Computed values

When orthorhombic BaPd(010) on monoclinic Sr2Ru3O10(110) is calculated with r²SCAN+rVV10, the work of separation is 2.55 J/m², the shortest distance across is 2.12 Å and the contact potential is -3.46 eV.
When tetragonal Nb5Se4(100) on tetragonal CuInS2(101) is calculated with r²SCAN+rVV10 (remark: this method failed a lab check: work of separation), the work of separation is 0.69 J/m².
When orthorhombic AlInN2(010) [wurtzite (10-10)] on trigonal HfS2(0001) is calculated with r²SCAN+rVV10, the work of separation is 0.55 J/m², the shortest distance across is 2.72 Å and the interface dipole is -0.14 eV.
We ran HSE06 with r²SCAN's spin-orbit shift on SiH on Cu2WS4 and found that its calculated lower sheet's gap is 2.485 eV and its calculated upper sheet's gap is 2.907 eV.
When largely disordered Tl3W deposited on a-HfSiO4, with 2 interfacial O atoms per nm² is calculated with r²SCAN with HSE06 band edges (remark: a learned potential made the glass; doubtful), the hole barrier is 4.295 eV.
When a MoSSe/MoSeTe heterobilayer is calculated with r²SCAN+rVV10 with HSE06 band edges (remark: this method failed a lab check: barrier for holes), the hole barrier from the lower sheet into the upper is 0.546 eV.
When a GaAs/In0.375Ga0.625As0.3125P0.6875 heterostructure (substrate: GaAs(001)) is calculated with HSE06+SOC, the electron barrier from the first layer into the second is 0.048 eV, the hole barrier from the first layer into the second is 0.258 eV, the calculated first layer's gap is 1.304 eV and the calculated second layer's gap is 1.611 eV.
We ran r²SCAN+rVV10 with HSE06 band edges on HfS3 on Bi2Te2S (remark: this method failed a lab check: barrier for holes) and found that its hole barrier from the lower sheet into the upper is 0.908 eV.
We ran r²SCAN with HSE06 band edges on IrSn on In2AsP(001) (remark: this method failed its lab check) and found that its electron barrier is -0.01 eV and its hole barrier is 0.76 eV.
When an Ir(111) coating on anti-anatase-type Mo2N(101) is calculated with r²SCAN+rVV10, the spacing is 1.93 Å.
When the tetragonal AlInP2(100) [zincblende (110)]/cubic Ge(110) interface is calculated with hybrid DFT (HSE06) (remark: not checked against measurements), the valence offset (film less substrate) is -1.28 eV and the conduction offset (film less substrate) is 0.19 eV.
When I-42d ZnSiAs2(100) on F-43m ZnSe(100), fit 2 is calculated with hybrid DFT (HSE06) (remark: not checked against measurements), the valence offset (film less substrate) is 0.46 eV and the conduction offset (film less substrate) is -0.19 eV.
When P4/nmm LaOF(100) on monolayer WSe2 is calculated with r²SCAN+rVV10 (remark: this method missed its lab check), the electronic permittivity of the film along the normal is 3.55.
We ran HSE06+SOC on a Hg0.375Mg0.625S0.8125Te0.1875/Zn0.25Cd0.25Mg0.5Se heterostructure (substrate: InP(001)) and found that its electron barrier from the first layer into the second is 0.519 eV, its hole barrier from the first layer into the second is 0.211 eV, its calculated first layer's gap is 1.829 eV and its calculated second layer's gap is 2.560 eV.
We ran r²SCAN+rVV10 on orthorhombic YGe(010) on hexagonal NbB2(10-11) and found that its work of separation is 2.71 J/m², its shortest distance across is 2.28 Å and its contact potential is -0.04 eV.
We ran r²SCAN+rVV10 on hexagonal Tm(0001) on orthorhombic HfGeTe4(010) (remark: this method failed a lab check: work of separation) and found that its work of separation is 1.93 J/m².
We ran hybrid DFT (HSE06) on Er substituting for Ti at the interface between C49-TiSi2(010) and Si0.5Ge0.5(001) (1.62×10¹⁴ atoms/cm²) (remark: a coarse k-mesh; an idealized interface; the same calculation in r2SCAN failed its lab check) and found that its shift of the electron barrier (doped less clean) is -0.06 eV.
We ran r²SCAN+rVV10 with HSE06 band edges on B1 HoAs(100) on top of wurtzite-stannite Cu2CdSiSe4(010) (remark: this method failed a lab check: a barrier's change between two metals on one substrate; 4f levels left out) and found that its electron barrier is 0.31 eV and its hole barrier is 1.26 eV.
We ran DFT (r2SCAN) on crystalline Ni3Ta deposited on a-ZrO2, with 2 interfacial O atoms per nm² (remark: a learned potential made the glass) and found that its work function of the parted electrode is 4.941 eV and its unrelaxed work of separation is 3.420 J/m².
When Se in place of Ge or Si at the interface of Si0.5Ge0.5 on Si(001) (0.84×10¹⁴ per cm²) is calculated with DFT (r2SCAN) (remark: the alloy is an ordered stand-in), the segregation energy (from the interior of Si) is 0.00 eV and the segregation energy (from the interior of Si0.5Ge0.5) is -0.05 eV.
We ran DFT (r2SCAN) on the IrSn/Ge(110) interface and found that its interface energy is 0.51 J/m².
When the hexagonal MoSe2(0001)/benitoite-type BaTiSi3O9(0001) interface is calculated with r²SCAN+rVV10 with HSE06 band edges, the valence offset (film less substrate) is 2.54 eV and the conduction offset (film less substrate) is -1.13 eV.
When F-43m BAs(110) on I-42d ZnSnAs2(110) is calculated with r²SCAN+rVV10, the work of separation is 1.34 J/m², the shortest distance across is 2.05 Å and the interface dipole is 0.64 eV.
We ran DFT (r2SCAN) on RuW deposited on a-Al2O3 (remark: a learned potential made the glass; this method failed a lab check: effective work function on HfO₂) and found that its effective work function is 4.299 eV.